Computed values

Hf₄PtMg (space group C2/m, monoclinic) by r2SCAN meta-GGA => mean atomic volume 20 Å3/atom